Calculated properties

PET-OMat-S (machine-learned potential) predicts that rhombohedral Y₅N₃P₂ (R-3m) has an E_form of -1.60 eV atom⁻¹. AM05 predicts that cubic Ca₃BaS (Pm-3m) has an E_form of -0.62 eV atom⁻¹. DFT (PBE) predicts that VHfTaC3 (P3m1) has an E_form of -0.67 eV atom⁻¹. DFT-LDA gives BiGa2N3 (P3m1) an E_form of -0.18 eV atom⁻¹. In experiments on SiS2 (Ibam), the formation enthalpy is -250.6 kJ/mol (298 K). PET-MAD-S 1.6 (machine-learned potential) predicts that orthorhombic silicon disulfide (Ibam) (remark: doubtful: it includes the strain energy of another functional's geometry) has an E_form of -0.78 eV atom⁻¹. RPBE predicts that orthorhombic ScNbH₂ (Pmmm) (remark: doubtful: it includes the strain energy of another functional's geometry) has an E_form of -0.24 eV atom⁻¹. DFT (PBE) predicts that tetragonal FePtNi₆ (P4/mmm) (remark: doubtful: it includes the strain energy of another functional's geometry) has an E_form of -0.06 eV atom⁻¹. PET-OMAD-S (machine-learned potential) predicts that rhombohedral YSc₄N₅ (R-3m) has an E_form of -2.03 eV atom⁻¹. rev-vdW-DF2 gives Cr2OTeI2 (Pmm2) an E_form of -0.53 eV atom⁻¹. SevenNet-0 (machine-learned potential) gives tetragonal MnFeNi₆ (P4/mmm) an E_form of -0.05 eV atom⁻¹. In experiments on AuSn4 (η, PtSn4 type, Aea2), the formation enthalpy is -39.5 kJ/mol. DFT (PBE) gives eta-AuSn₄ (Ccce) (remark: doubtful: it includes the strain energy of another functional's geometry) an E_form of 0.00 eV atom⁻¹. SevenNet-l3i5 (machine-learned potential) gives monoclinic NiMo (P2/m) an E_form of 0.02 eV atom⁻¹. DFT-LDA predicts that hexagonal Rb₃Ag₃Bi₂ (P-6m2) has an E_form of 0.17 eV atom⁻¹. Experimentally, GeTe (R3m) has a formation enthalpy of -7.8 kcal/mol (298 K). rev-vdW-DF2 predicts that orthorhombic germanium monotelluride (GeTe) (Ibam) has an E_form of 0.07 eV atom⁻¹. PET-OMat-S (machine-learned potential) gives tetragonal W₃Re (P4/mmm) an E_form of 0.04 eV atom⁻¹. MACE-MPA-0 (machine-learned potential) predicts that monoclinic Ba₃HfTi₂O₉ (Cm) has an E_form of -3.32 eV atom⁻¹.